DFT results

When SrPt₂Sb₂ (P4/nmm) is calculated with r²SCAN, the per-atom electron population of the occupied Pt(5d) states is 9.2, the occupied Pt 5d band centre relative to EF is -3.54 eV, the per-atom electron population of the occupied Sb(5s) states is 1.7, the occupied Sb 5s band centre relative to EF is -9.93 eV, the per-atom electron population of the occupied Sb(5p) states is 3.6 and the occupied Sb 5p band centre relative to EF is -3.90 eV.